Simulation summary

Compound & Symmetry & System & Method & Volume [Å³/atom] \\
\hline
CoNi4 & I4/mmm & - & PBEsol & 10.4 \\
Au8Ag3 & C2/m & -3% biaxial strain in the (001) plane & EAM (force field) & 16.6 \\
Hf3Si4C7 & R3m & - & r²SCAN & 12.7 \\
ordered Pb3Cd2Se2Te0.5S2.5 & Pm & -4.5% uniaxial deformation along [100] & PBEsol & 24.6 \\